crystal, system, method, remark, "ΔE_B(Ga 1s, initial state) with respect to the pristine-film Ga average [eV]", initial-state Ga 1s core-level shift (CLS) from the same atom's binding energy in the pristine structure [eV]
amorphous InGaZnO4 with a low mass density of 4.75 g cm⁻³, "Ga atom (bonded to 4 O; 3.19 Å from the defect) at an O vacancy holding two H (charge 0; as two H on metals; the missing O was bonded to 2 In and 1 Ga; nearest metals Ga at 1.7 Å, In at 2.0 Å, In at 2.4 Å, Ga at 3.3 Å and Zn at 3.8 Å)", DFT (r2SCAN), not checked against measurements; a learned potential made the glass; with the core hole its sign may differ, -0.10, 0.03